Compound, System, Method, Remark, Initial-state Zn 1s binding-energy shift (relative to its element's mean in the defect-free film) [eV], Initial-state Zn 1s binding-energy shift (relative to the same atom without the defect) [eV]
amorphous In-Zn oxide (In:Zn = 1:3), "Zn atom (bonded to 5 O; to 4 O without the defect; 3.83 Å from the defect) at an O vacancy with one H 3.7 Å away (charge -1; as H on metal; the missing O was bonded to 4 Zn; the metals nearest to the vacant site are Zn at 1.3 Å, Zn at 1.7 Å, Zn at 1.7 Å, Zn at 2.8 Å and In at 3.3 Å)", DFT (r2SCAN), "not checked against measurements; a learned potential made the glass; it may ionize in a larger cell; metals trap two of the electrons, and in HSE06 such forms are almost never as stable as charge +1; includes a lasting rearrangement of the glass; without the cell's charged background, about 0.2 eV higher per unit of positive charge; with the core hole its sign may differ", -0.34, -0.27
amorphous gallium zinc oxide with an atomic Ga:Zn ratio of 1:5, "Zn atom (bonded to 4 O; 3.24 Å from the defect) at an O vacancy holding one H (charge -1; as H on metal; the missing O was bonded to 1 Ga and 3 Zn; nearest metals Ga at 1.7 Å, Zn at 1.8 Å, Zn at 2.3 Å, Zn at 2.6 Å and Zn at 3.1 Å)", DFT (r2SCAN), "not checked against measurements; a learned potential made the glass; it may ionize in a larger cell; metals trap two of the electrons, and in HSE06 such forms are almost never as stable as charge +1; without the cell's charged background, about 0.2 eV higher per unit of positive charge; with the core hole its sign may differ", -0.56, 0.07
amorphous indium gallium zinc oxide with an atomic ratio of In:Ga:Zn = 1:1:4, "Zn atom (bonded to 4 O; 3.40 Å from the defect) at an O vacancy holding one H (charge +1; as H on metal; the missing O was bonded to 2 Ga and 2 Zn; nearest metals Ga at 1.8 Å, Ga at 1.9 Å, Zn at 2.5 Å, Zn at 2.7 Å and Zn at 3.3 Å)", DFT (r2SCAN), "not checked against measurements; a learned potential made the glass; includes a lasting rearrangement of the glass; without the cell's charged background, about 0.2 eV higher per unit of positive charge; with the core hole its sign may differ", -0.10, 0.01